Crystal & Space group & System & Theory & Result & experiment \\
\hline
Cd$_3$Zn$_5$S$_8$ & P3m1 & - & DFT-r2SCAN & theoretical density 4.417 g cm⁻³; mean nearest-neighbor separation 2.375 Å; unit-cell parameter a 3.922 Å; unit cell dimension c 25.98 Å; average distance from the Cd site to its 4 nearest neighbors 2.502 Å & - \\
PdAg$_7$ & Fm$\bar{3}$m & - & DFT-r2SCAN & theoretical density 10.57 g cm⁻³; mean nearest-neighbor separation 2.881 Å; unit-cell parameter a 8.149 Å; average distance from the Ag site to its 12 nearest neighbors 2.881 Å & - \\
magnesium silicide & Fm$\bar{3}$m & uniaxial strain ∥ [001]: -3.6% & DFT-HSE06 & theoretical density 2.059 g cm⁻³; mean nearest-neighbor separation 2.720 Å; shortest center-to-vertex distance in the Si coordination polyhedron 2.720 Å; largest Si–ligand distance in the first coordination shell 2.720 Å; mean transverse strain ε$_{trans}$ 0.626 % & unstrained Mg2Si (Fm-3m): density = 1.94 g/cm³ (300 K) \\
AlB4P4Sb & I-4 & - & DFT-r2SCAN & theoretical density 3.643 g cm⁻³; mean nearest-neighbor separation 2.054 Å; unit-cell parameter a 7.669 Å; unit cell dimension c 4.896 Å; average distance from the Al site to its 4 nearest neighbors 2.321 Å & - \\
AuCu$_5$Sn$_2$ & Amm2 & - & DFT-PBEsol & theoretical density 10.60 g cm⁻³; mean nearest-neighbor separation 2.627 Å; unit-cell parameter a 4.283 Å; lattice parameter b 5.747 Å; unit cell dimension c 9.574 Å; average distance from the Au site to its 12 nearest neighbors 2.763 Å & - \\
In$_2$S$_2$Se & Imm2 & - & DFT-r2SCAN & theoretical density 4.459 g cm⁻³; mean nearest-neighbor separation 2.516 Å; unit-cell parameter a 3.979 Å; lattice parameter b 12.35 Å; unit cell dimension c 5.650 Å; average distance from the In site to its 4 nearest neighbors 2.519 Å & - \\
Hf2CoSn3 & Cmmm & - & DFT-r2SCAN & theoretical density 9.283 g cm⁻³; mean nearest-neighbor separation 2.806 Å; unit-cell parameter a 6.218 Å; lattice parameter b 9.732 Å; unit cell dimension c 4.565 Å; average distance from the Hf site to its 10 nearest neighbors 2.944 Å & - \\
Mg$_2$HgZnSe$_4$ & P$\bar{4}$m2 & - & DFT-r2SCAN & theoretical density 5.006 g cm⁻³; mean nearest-neighbor separation 2.548 Å; unit-cell parameter a 4.197 Å; unit cell dimension c 11.87 Å; average distance from the Se site to its 4 nearest neighbors 2.572 Å & - \\